Computed values

Formula  Symmetry  expt.  Method  Enthalpy of formation [eV/atom]
CuSe  F-43m  CuSe (P63/mmc): formation enthalpy -39.5 kJ/mol, or -0.205 eV/atom (298 K)  PET-MAD-S 1.6 (machine-learned potential)  -0.20
BiSbTe3  C2/m  -  r²SCAN+D3(BJ)  -0.20